DFT results

HSE06-D3(BJ)//r2SCAN+rVV10 with a ωB97M-V cluster correction run on α-cristobalite SiO2(101) surface with 4.9 single silanols/nm², etch step (*O)3Si(CH3) + H(g) → (*O)3Si(CH2•) + H2(g) (H• taking H), simulation cell of 1.63 nm² (remark: not checked against measurements) finished: energy of adsorption before reaction (negative = favourable) = -0.02 eV, relative energy of the separated products (separated reactants = 0) = 0.05 eV, ΔE (separated reactants → adsorbed products) = -0.02 eV, energy required to desorb the volatile reaction product = 0.07 eV
RPBE//r2SCAN+rVV10 run on Si(111) terminated with one H per outermost Si atom, etch step (*Si)3SiH + HCl(g) → (*Si)2SiHCl + *SiH (HCl breaking the Si-Si back bond), surface area of 1.15 nm² per cell (remark: not checked against measurements) finished: adsorption energy of the reactant in the initial state, negative when bound = 0.04 eV, ΔE_rxn (separated reactants → product) = 0.54 eV